DFT results

Calculations on YIn<sub>4</sub>P<sub>5</sub> [I-4m2, No. 119] with r²SCAN yield an average electron effective mass of 0.12 m_0.
With LDA (VWN), we obtain for VIrPb [F-43m] an average electron effective mass of 0.38 m_0.
Calculations on MoN<sub>2</sub>F<sub>4</sub> [P-1, No. 2] with rMS-RPBEl (remark: doubtful) yield an average electron effective mass of 5.67 m_0.
With r²SCAN, we obtain for Ga<sub>3</sub>AlPSb<sub>3</sub> [Cm, No. 8] an average electron effective mass of 0.19 m_0.
With r²SCAN, we obtain for KNaHOCl [Pm, No. 6] an average electron effective mass of 0.46 m_0.
Calculations on Al5As3P2 [R3m] with WC yield an average electron effective mass of 0.31 m_0.
With DFT-LDA, we obtain for Au<sub>2</sub>BrI [P4<sub>2</sub>cm, No. 101] an average electron effective mass of 0.49 m_0.
Calculations on NbPtTl [F-43m] with HSE yield an average electron effective mass of 0.73 m_0.
Calculations on CuInSiTe4 [I-4] with r²SCAN (remark: doubtful) yield an average electron effective mass of 0.26 m_0.
Calculations on Sr<sub>3</sub>SnSe<sub>4</sub> [Pm-3m, No. 221] with MS0 yield an average electron effective mass of 0.11 m_0.
With r²SCAN, we obtain for BeHg<sub>2</sub>ZnTe<sub>4</sub> [Pmm2, No. 25] an average electron effective mass of 0.08 m_0.
Calculations on chalcopyrite zinc silicon nitride with GLLB-SC yield an average electron effective mass of 0.33 m_0.
Calculations on Cu<sub>2</sub>CdSiSTe<sub>3</sub> [Cm, No. 8] with HSE (remark: doubtful) yield an average electron effective mass of 0.15 m_0.
With r²SCAN, we obtain for Sr4ZnCuO6 [C2/m] (remark: doubtful) an average electron effective mass of 2.41 m_0.
Calculations on NaLiCa2AsP [Pm] (2 + 2 superlattice) with r²SCAN (remark: doubtful) yield an average electron effective mass of 0.63 m_0.
With DFT-LDA, we obtain for KLiMgTe<sub>2</sub> [I-4m2, No. 119] an average electron effective mass of 0.19 m_0.
Calculations on ScAl<sub>4</sub>Sb<sub>4</sub>P [I-4, No. 82] with GGA-PBEsol (remark: doubtful) yield an average electron effective mass of 0.61 m_0.
With r²SCAN, we obtain for Li5VO5 [C2/m] (remark: doubtful) an average electron effective mass of 1.30 m_0.
With DFT-LDA, we obtain for RbMgAsBr<sub>6</sub> [P312, No. 149] an average electron effective mass of 1.17 m_0.
Calculations on CdZn<sub>2</sub>Se<sub>2</sub>Te [Cmc2<sub>1</sub>, No. 36] with DFT-LDA yield an average electron effective mass of 0.07 m_0.
Calculations on BeCdSn2Sb4 [I-4] with HSE yield an average electron effective mass of 0.17 m_0.
With PBEsol+D3(BJ), we obtain for BeCd<sub>3</sub>Se<sub>2</sub>Te<sub>2</sub> [Fmm2, No. 42] an average electron effective mass of 0.09 m_0.
With DFT-LDA, we obtain for Sc<sub>2</sub>AlGaN<sub>4</sub> [R3m, No. 160] an average electron effective mass of 0.36 m_0.
Calculations on InAlSe3 [Cc] with r²SCAN yield an average electron effective mass of 0.21 m_0.